Simulation summary

monoclinic Pt2Ni2Cu5Al (100) (space group C2), thickness t = 6.3 Å; PBEsol; surface energy σ: 1.75 J/m²
RbCaH2F (space group P4/mmm); DD-r²SCANH; calculated largest energy gap near the Fermi level: 5.962 eV; calculated E_gap (HOMO-LUMO): 5.962 eV
ScZrZn2 (space group Fm-3m); r²SCAN+SOC; E_f: -0.34 eV atom⁻¹
WSTe, Mo substituting for W (6-fold site) in a sheet, 1 in 12; HISS; E_vac − E_VBM: 5.48 eV
rhombohedral RuNi2Cu (11-20) (space group R3m), thickness t = 5.1 Å; HSE06; near-Fermi-level density of states (DOS, window half-width ≈ 0.2 eV): 0.331 states/eV per atom; spin polarisation in the vicinity of the Fermi level: -18.34 %; highest spin magnetic moment among all atomic sites: 1.672 Bohr magnetons
tetragonal TiTaMo2 (space group P4/mmm), Ta-site Sc (Sc_Ta), sublattice concentration 1/8; HSE06; ΔE_sub: 1.76 eV
tetragonal Hf5Fe4Pd (101) (space group P4/mmm), thickness t = 6.0 Å; PET-OMat-S (machine-learned potential); surface energy σ: 2.24 J/m²
tetragonal CoPtPdNi (100) (space group I-4m2), thickness t = 5.6 Å; SOGGA (remark: doubtful: it includes the strain energy of another functional's geometry); surface energy σ: 2.50 J/m²
monoclinic La6SbTe3S2 (space group C2/m); r2SCAN; E_f: -1.98 eV atom⁻¹
hexagonal aluminum diboride (10-11) (space group P6/mmm), thickness t = 10.2 Å; HSE06; calculated band gap: 0.00 eV
cubic Cs2NaWF6 (space group Fm-3m), neutral F vacancy (V_F), 30-atom cell, chemical potentials of the pure elements; r²SCAN+D3(BJ); formation energy: 5.70 eV
rhombohedral BaPbI (space group R-3m), nanosheet, 2 layers thick; r²SCAN+D3(BJ); cleavage energy Ecl: 0.16 J/m²
cubic Mg7CdSi4 (space group P-43m); PBEsol; optical reflectivity at a wavelength of 589 nm: 56.77 %; optical constant n at 589 nm: 6.663; k at 589 nm: 1.712; optical constant n at 193 nm: 0.347; k at 193 nm: 2.028
MnAl2 (space group Cmcm), Pb substituting for Al (next to 6 Al and 6 Mn), 1 in 24; LDA (remark: not the ground state); near-Fermi-level density of states (DOS, window half-width ≈ 0.4 eV): 0.531 states/eV per atom; spin polarisation in the vicinity of the Fermi level: -32.18 %; net μ_spin per cell: 24.9 Bohr magnetons; highest spin magnetic moment among all atomic sites: 2.491 Bohr magnetons
VW2Ge3Si3 (space group I4mm); r²SCAN+SOC; near-Fermi-level density of states (DOS, window half-width ≈ 0.4 eV): 0.266 states/eV per atom
Ta2AlC MAX phase (space group P63/mmc), Sn substituting for Al, 1 in 8; HSE12; near-Fermi-level density of states (DOS, window half-width ≈ 0.4 eV): 0.255 states/eV per atom
tetragonal SrMg2AuGa (space group I4mm); PBEsol; volume per atom: 23.4 Å^3/atom
cubic Ti6PtAu (space group Pm-3), Au-site Zn (Zn_Au), sublattice concentration 1/4; optB88-vdW; near-Fermi-level density of states (DOS, window half-width ≈ 0.4 eV): 1.209 states/eV per atom
orthorhombic Cu2HgGeS2Te2 (110) (space group Fmm2), thickness t = 8.7 Å; MACE-MPA-0 (machine-learned potential) (remark: doubtful: the cells may differ in a second way, such as a distortion that only some of them made, so their differences needn't come from the stated change); surface energy σ: 0.33 J/m²
tetragonal TaNbSi2P2 (space group P4mm), neutral Si vacancy (V_Si), 24-atom simulation cell; mTASK; near-Fermi-level density of states (DOS, window half-width ≈ 0.4 eV): 0.265 states/eV per atom
tetragonal LaAuIn5 (space group P4/mmm), In-site Al (Al_In) (12-fold site), sublattice concentration 1/20; HSEsol; near-Fermi-level density of states (DOS, window half-width ≈ 0.4 eV): 0.371 states/eV per atom
hexagonal HfTi3C2 (space group P63/mmc), neutral H interstitial defect (H_i), 48-atom cell, chemical potentials of the pure elements; HSE06 (remark: doubtful: it includes the strain energy of another functional's geometry); formation energy: -0.69 eV
MnIrCoAl (space group F-43m); TM; near-Fermi-level density of states (DOS, window half-width ≈ 0.4 eV): 0.544 states/eV per atom; spin polarisation in the vicinity of the Fermi level: 80.57 %; highest spin magnetic moment among all atomic sites: 2.880 Bohr magnetons
Cu2ZnGeTe4 (space group I-42m), Sn substituting for Zn, 1 in 4; HSE06 (remark: doubtful: it includes the strain energy of another functional's geometry); ΔE_sub: 1.75 eV
Mg2CdZnO4 (space group P-4m2); M06-SX; calculated largest energy gap near the Fermi level: 3.187 eV; calculated E_gap (HOMO-LUMO): 3.187 eV
Th2Ge (space group I4/mcm), (101) surface, 6.9 Å film; PBEsol; work function φ: 3.09 eV
Chevrel-phase Mo3Te4, Te-site B (B_Te) (3-fold site), sublattice concentration 1/16; r2SCAN; ΔE_sub: 2.94 eV
Nb2WRuO8 (space group Cmmm), (010) surface, 3.4 Å film; LDA (remark: doubtful: it includes the strain energy of another functional's geometry); surface energy σ: 1.46 J/m²
monoclinic Ba4Bi2S (space group C2/m); r²SCAN+SOC; conduction-band effective mass: 0.33 m₀
monoclinic Ta2TiO6 (space group C2/m); r2SCAN; near-Fermi-level density of states (DOS, window half-width ≈ 0.4 eV): 0.366 states/eV per atom; spin polarisation in the vicinity of the Fermi level: 37.20 %; highest spin magnetic moment among all atomic sites: 0.922 Bohr magnetons
rhombohedral CoCuSn4 (11-20) (space group R-3m), thickness t = 4.4 Å; r2SCAN; calculated band gap: 0.00 eV
monoclinic Mo2WAl3O12 (space group C2/m); CHGNet 0.3.0 (machine-learned potential); modulus of rigidity (Hill average): 64.99 GPa; VRH-averaged elastic modulus E: 171.2 GPa; highest Γ-point phonon frequency of the simulation cell: 768.4 cm⁻¹; νH: 0.317; aggregate compressional wave velocity VP: 6.534 km/s; transverse elastic wave velocity in the polycrystal: 3.383 km/s